Computed values

compound; space group; system; method; result
rhombohedral InGaMgO₄ (112̄0) surface; R3m, No. 160; 8.4 Å film; HSE06; calculated smallest direct gap 3.350 eV
2H-carborundum (101̄0) surface; P6₃mc, No. 186; 5.3 Å film, hydrogen-capped; PBEsol; electron affinity 1.79 eV